{"formula": "Ta5Mo11", "sg": "No. 123", "xc": "r2SCAN meta-GGA", "magnetization M [Bohr magnetons per atom]": 0.00}
{"formula": "GaCrO3", "sg": "No. 148", "xc": "r2SCAN+U", "magnetization M [Bohr magnetons per atom]": 0.00}
{"formula": "HfV2O6", "sg": "No. 136", "xc": "r2SCAN+U", "magnetization M [Bohr magnetons per atom]": 0.22}
{"formula": "ludwigite Ni5SnO4(BO3)2", "xc": "r2SCAN+U", "magnetization M [Bohr magnetons per atom]": 0.00}
{"formula": "Sr2CuSi2O7", "sg": "No. 113", "xc": "r2SCAN meta-GGA", "magnetization M [Bohr magnetons per atom]": 0.00}
{"formula": "Hf24Ge7O60(CO4)", "sg": "No. 111", "xc": "r2SCAN meta-GGA", "magnetization M [Bohr magnetons per atom]": 0.00}
{"formula": "UFeGa", "sg": "No. 189", "xc": "r2SCAN meta-GGA", "magnetization M [Bohr magnetons per atom]": 0.20}
{"formula": "MoGe2 (molybdenum digermanide)", "sg": "No. 180", "xc": "DFT (PBEsol)", "magnetization M [Bohr magnetons per atom]": 0.00}